Cs2CuAlCl6 (P-1) by derived from HSE06, and from the study of self-trapping (r2SCAN, with the carrier's self-interaction removed), with any spin-orbit correction -> computed band gap, with any spin-orbit shift, less the depth of the self-trapped hole's level 2.58 eV
In2K6NHS5 (P1) by derived from HSE06, and from the study of self-trapping (r2SCAN+rVV10, with the carrier's self-interaction removed), with any spin-orbit correction -> computed band gap, with any spin-orbit shift, less the depth of the self-trapped hole's level 1.92 eV
Rb8Zn8Mo12O49 (P1) by derived from HSE06, and from the study of self-trapping (r2SCAN, with the carrier's self-interaction removed), with any spin-orbit correction -> computed band gap, with any spin-orbit shift, less the depth of the self-trapped hole's level 2.09 eV
CsRbSH2Se (P4) by derived from HSE06, and from the study of self-trapping (r2SCAN+rVV10, with the carrier's self-interaction removed), with any spin-orbit correction -> computed band gap, with any spin-orbit shift, less the depth of the self-trapped hole's level 2.42 eV
Na4CuCl5 (C2/m) by derived from HSE06, and from the study of self-trapping (r2SCAN, with the carrier's self-interaction removed), with any spin-orbit correction -> computed band gap, with any spin-orbit shift, less the depth of the self-trapped hole's level 2.23 eV
GaCl2 (Pnna) by derived from HSE06, and from the study of self-trapping (r2SCAN+rVV10, with the carrier's self-interaction removed), with any spin-orbit correction -> computed band gap, with any spin-orbit shift, less the depth of the self-trapped hole's level 1.90 eV
InZn4Na3F12 (Pm) by derived from HSE06, and from the study of self-trapping (r2SCAN+rVV10, with the carrier's self-interaction removed), with any spin-orbit correction -> computed band gap, with any spin-orbit shift, less the depth of the self-trapped hole's level 1.08 eV
Sm3Sc(HO2)(SeO4)4(OH)3·4H2O (P1) by derived from HSE06, and from the study of self-trapping (r2SCAN+rVV10, with the carrier's self-interaction removed), with any spin-orbit correction (remark: 4f levels left out) -> computed band gap, with any spin-orbit shift, less the depth of the self-trapped hole's level 1.57 eV